| crystal | space group | case | functional | remark | result |
|---|---|---|---|---|---|
| La3Ag | No. 194 | - | AM05 | - | density of states within about 0.2 eV of the Fermi level 1.263 states/eV per atom |
| ZrHfN2 | P4/mmm | on the lattice of ZrTiN2 | GGA-PBE | - | density of states within about 0.2 eV of the Fermi level 0.274 states/eV per atom; mean Fermi velocity 11.14 10⁵ m/s |
| Ni2Cu5 | No. 12 | -1% biaxial strain in the (001) plane | PW91 | - | density of states within about 0.2 eV of the Fermi level 0.585 states/eV per atom; energy relative to the unstrained cell 1.465 meV/atom; mean in-plane stress, positive in tension -2.110 GPa |
| RuIr | P-6m2 | +0.5% biaxial strain in the (10-10) plane | GGA-PBEsol | - | density of states within about 0.2 eV of the Fermi level 0.880 states/eV per atom; mean Fermi velocity 5.550 10⁵ m/s; energy relative to the unstrained cell 1.625 meV/atom; mean in-plane stress, positive in tension 3.776 GPa |
| AlRu | No. 221 | on the lattice of AlNi | GGA-PBEsol | - | density of states within about 0.2 eV of the Fermi level 0.658 states/eV per atom; mean Fermi velocity 6.489 10⁵ m/s |
| dimolybdenum nitride | No. 166 | +3.38% shear strain between [0001] and [1-100] | r²SCAN | - | density of states within about 0.2 eV of the Fermi level 0.527 states/eV per atom; mean Fermi velocity 4.205 10⁵ m/s |
| Ir2B3 | No. 12 | +1.5% uniaxial strain along [001] | MS2 | - | density of states within about 0.2 eV of the Fermi level 0.307 states/eV per atom |
| B2 NiAl | Pm-3m | - | GGA-PBE | - | density of states within about 0.2 eV of the Fermi level 0.422 states/eV per atom; mean Fermi velocity 7.313 10⁵ m/s; Drude plasma energy (mean over directions) 7.227 eV; resistivity times mean free path, ρλ (mean over directions) 7.251 10⁻¹⁶ Ω m² |
| PbZnSSe | No. 123 | on the lattice of PbCdSSe | r²SCAN | - | density of states within about 0.2 eV of the Fermi level 0.186 states/eV per atom; mean Fermi velocity 6.854 10⁵ m/s |
| MgNi2Si | No. 194 | - | revTPSS | - | density of states within about 0.2 eV of the Fermi level 0.534 states/eV per atom |
| TaNbN | P3m1 | -1% uniaxial strain along [0001] | RPBE | - | density of states within about 0.2 eV of the Fermi level 0.366 states/eV per atom; mean Fermi velocity 6.487 10⁵ m/s |
| AgCo2Sn | F-43m | - | GGA-PBE | - | density of states within about 0.2 eV of the Fermi level 1.367 states/eV per atom; mean Fermi velocity 2.134 10⁵ m/s; spin polarisation near the Fermi level -72.40 %; largest spin moment on one atom 1.612 μB |
| Pt3Ni3GeSi2 | No. 174 | - | DFT-LDA | - | density of states within about 0.2 eV of the Fermi level 0.260 states/eV per atom |
| HfTiVN3 | P3m1 | -1.6% biaxial strain in the (10-10) plane | AM05 | - | density of states within about 0.2 eV of the Fermi level 0.473 states/eV per atom; energy relative to the unstrained cell 9.068 meV/atom; mean in-plane stress, positive in tension -9.346 GPa |
| Li2Br3 | No. 167 | - | GGA-PBE | - | density of states within about 0.2 eV of the Fermi level 1.173 states/eV per atom |
| niobium nitride | No. 225 | at 2.5 GPa | r²SCAN | doubtful | density of states within about 0.2 eV of the Fermi level 0.454 states/eV per atom |
| AgCdInSb2 | Cmc21 | +2% biaxial strain in the (001) plane | GGA-PBEsol | - | density of states within about 0.2 eV of the Fermi level 0.401 states/eV per atom |
| V2MnFe | No. 123 | - | GGA-PBE | - | density of states within about 0.2 eV of the Fermi level 0.898 states/eV per atom; mean Fermi velocity 2.529 10⁵ m/s; spin polarisation near the Fermi level 48.32 %; largest spin moment on one atom 0.897 μB |
| MoReS4 | No. 187 | - | r2SCAN+rVV10 | - | density of states within about 0.2 eV of the Fermi level 0.598 states/eV per atom |
| TaHf3Si3Ge | No. 6 | - | AM05 | doubtful: the cells may differ in a second way, such as a distortion that only some of them made, so their differences needn't come from the stated change | density of states within about 0.2 eV of the Fermi level 0.387 states/eV per atom |
| delta2-molybdenum mononitride | - | +1% uniaxial strain along [1-100] | GGA-PBE | doubtful: the k-mesh, or the interpolation on it, may be too coarse | density of states within about 0.2 eV of the Fermi level 0.478 states/eV per atom; mean Fermi velocity 6.787 10⁵ m/s |
| VHfSSe3 | No. 156 | +2% uniaxial strain along [11-20] | r2SCAN+rVV10 | - | density of states within about 0.2 eV of the Fermi level 0.236 states/eV per atom; spin polarisation near the Fermi level 67.72 %; largest spin moment on one atom 1.424 μB |
| CoNiGe | P3m1 | - | r²SCAN | - | density of states within about 0.2 eV of the Fermi level 0.516 states/eV per atom; spin polarisation near the Fermi level -14.38 %; largest spin moment on one atom 1.214 μB |
| Ga4SeTe5 | No. 8 | - | rev-vdW-DF2 | - | density of states within about 0.2 eV of the Fermi level 0.292 states/eV per atom |
| Co3Ge2 | No. 187 | +0.75% uniaxial strain along [0001] | DFT-LDA | - | density of states within about 0.2 eV of the Fermi level 1.066 states/eV per atom; spin polarisation near the Fermi level -33.06 %; largest spin moment on one atom 0.588 μB |
| B2 TiRh | Pm-3m | - | GGA-PBEsol | - | density of states within about 0.2 eV of the Fermi level 1.419 states/eV per atom |
| CaZrPd4Bi2 | R-3m | at 4 GPa | vdW-DF-cx | - | density of states within about 0.2 eV of the Fermi level 0.252 states/eV per atom |
| PdNi | No. 164 | - | GGA-PBE | - | density of states within about 0.2 eV of the Fermi level 1.909 states/eV per atom; mean Fermi velocity 2.086 10⁵ m/s; spin polarisation near the Fermi level -74.40 %; largest spin moment on one atom 0.827 μB |
| Cu2NbN2Br | No. 187 | - | GGA-PBE | - | density of states within about 0.2 eV of the Fermi level 0.710 states/eV per atom |
| AgIn4AuSn4 | No. 5 | +1.6% biaxial strain in the (010) plane | GGA-PBE | doubtful | density of states within about 0.2 eV of the Fermi level 0.502 states/eV per atom |
| ZrGeSi | No. 22 | - | GGA-PBEsol | - | density of states within about 0.2 eV of the Fermi level 0.335 states/eV per atom |
| InPbSe2 | No. 123 | on the lattice of InPbS2 | revPBE+D3(BJ) | - | density of states within about 0.2 eV of the Fermi level 0.301 states/eV per atom; mean Fermi velocity 6.249 10⁵ m/s |